Calculated properties

Ni<sub>2</sub>Si (Pmmn); r2SCAN meta-GGA; formation energy: -0.48 eV per atom [experiment: Ni2Si (anti-PbCl2 type, low-temperature form, Pnma): formation enthalpy = -132 kJ/mol (298 K)]
La3ScIn2 (Cmmm); r2SCAN meta-GGA; formation energy: -0.42 eV per atom
Cu2SiS3 (Fdd2); r2SCAN meta-GGA; formation energy: -0.55 eV per atom
Rh<sub>2</sub>Pt<sub>6</sub>Cu (C2/m); r2SCAN meta-GGA; formation energy: -0.05 eV per atom
TiRu<sub>4</sub>Sn<sub>3</sub> (I4/mmm); r2SCAN meta-GGA; formation energy: -0.33 eV per atom
V<sub>3</sub>OF<sub>11</sub> (P1); r²SCAN+U+rVV10; formation energy: -2.85 eV per atom
Na<sub>3</sub>NiOs<sub>2</sub>O<sub>9</sub> (P-3m1); r²SCAN+U; formation energy: -1.45 eV per atom
RbTl<sub>2</sub>VBr<sub>6</sub> (R-3); r²SCAN+U+rVV10; formation energy: -1.17 eV per atom
CsRe3S4Br2 (P21/c); r²SCAN+rVV10; formation energy: -0.95 eV per atom
Si(CN<sub>2</sub>)<sub>2</sub> (Pn-3m); r2SCAN meta-GGA; formation energy: -0.21 eV per atom
BaAg<sub>5</sub>Cd (I-4m2); r2SCAN meta-GGA; formation energy: -0.15 eV per atom
BiPd2Se3 (P-3m1); r2SCAN meta-GGA; formation energy: -0.34 eV per atom